ReAl$_{31}$O$_{48}$ [R3]
functional: r²SCAN
energy of formation: -3.21 eV per atom

V$_{3}$AsO [Cmcm]
functional: r²SCAN
energy of formation: -1.09 eV per atom

Y15RuAu16 [Fm-3m]
functional: r²SCAN
energy of formation: -0.83 eV per atom

Cr$_{3}$NaO$_{8}$ [C2/m]
functional: HSE06
energy of formation: -1.72 eV per atom

VMnBiO$_{5}$ [P-1]
functional: r2SCAN+U
energy of formation: -2.08 eV per atom

InS [P63/mmc]
functional: optB86b-vdW
energy of formation: -0.55 eV per atom
measured: InS (Pnnm): formation enthalpy -138.1 kJ/mol (298.15 K)

low-temperature V$_{3}$O$_{5}$
functional: r2SCANh
energy of formation: -2.81 eV per atom
measured: formation enthalpy -462 kcal/mol (298 K)

CdPd$_{6}$Nb [P4/mmm]
functional: r²SCAN
energy of formation: -0.44 eV per atom

Fe$_{2}$AgCl$_{6}$ [C2]
functional: r2SCAN+U+rVV10
energy of formation: -0.94 eV per atom

In$_{3}$Pd$_{2}$Sc$_{3}$ [P-62m]
functional: r²SCAN
energy of formation: -0.76 eV per atom

AuSn7Ge16O48 [C2]
functional: r²SCAN
energy of formation: -1.66 eV per atom

pyrite-type ZnSe2 [Pa-3]
functional: r²SCAN
energy of formation: -0.43 eV per atom

CuAg$_{2}$NaTe$_{2}$ [C2/m]
functional: r²SCAN
energy of formation: -0.34 eV per atom

WTiB [Cmcm]
functional: r²SCAN
energy of formation: -0.61 eV per atom

Ni$_{4}$TiP$_{2}$ [P4$_{2}$/mnm]
functional: r²SCAN
energy of formation: -0.72 eV per atom

ZnCuMg [Imma]
functional: r²SCAN
energy of formation: -0.21 eV per atom

AgCu3In4Te8 [P1]
functional: r2SCAN+rVV10
energy of formation: -0.33 eV per atom

CsGaTe2 [I-42d]
functional: r2SCAN+rVV10
energy of formation: -0.83 eV per atom

Pd$_{2}$Th$_{2}$Sb [P4/mbm]
functional: r²SCAN
energy of formation: -0.96 eV per atom

PdSe [P4$_{2}$/m]
functional: r2SCAN+rVV10
energy of formation: -0.38 eV per atom

RhLi$_{3}$H$_{4}$ [Cmcm]
functional: r²SCAN
energy of formation: -0.47 eV per atom

Mg$_{5}$Li$_{7}$ [C2/m]
functional: r2SCAN+rVV10
energy of formation: -0.04 eV per atom

YSbSe$_{3}$ [P2$_{1}$/m]
functional: r2SCAN+rVV10
energy of formation: -1.21 eV per atom

Cr$_{2}$InKO$_{8}$ [R-3]
functional: r2SCAN+rVV10
energy of formation: -1.97 eV per atom